Calculated properties

Q: What does DFT-PBEsol give for YFe2SiGe in I4mm (remark: doubtful)?
A: The spin polarisation in the vicinity of the Fermi level is -5.51 % and the maximum local spin moment is 0.079 μ_B.

Q: What does DFT (r2SCAN) give for Ag3Ni5 in Cmmm (at the lattice parameters of Pd5Ag3)?
A: The spin polarisation in the vicinity of the Fermi level is -69.10 %.

Q: What does optB88-vdW give for CrTiNa2S4 in P2/m (at the lattice parameters of Na2TiCrSe4)?
A: The spin polarisation in the vicinity of the Fermi level is 99.52 % and the maximum local spin moment is 3.179 μ_B.

Task: estimate the DFT-PBEsol result for SnEuSeTe in R-3m.
Answer: spin polarisation in the vicinity of the Fermi level 96.80 %, GH 24.90 GPa, E_VRH 63.37 GPa, elastic modulus C11 75.18 GPa, elastic modulus C12 23.75 GPa and elastic modulus C13 38.18 GPa